First-principles data

Compound	Theory	Remark	Distance to the nearest Cu atom (at its lowest site) [Å]	Height above the clean surface's outermost atom (at its lowest site) [Å]	Bader charge (at its lowest site) [e]	Magnitude of its Hirshfeld spin moment (at its lowest site) [μB]
single adsorbed Cu atom on Cu(100) with N coadsorbed at 0.25 ML	r2SCAN+rVV10	the added element's arrangement is assumed	2.38	1.18	0.08	0.00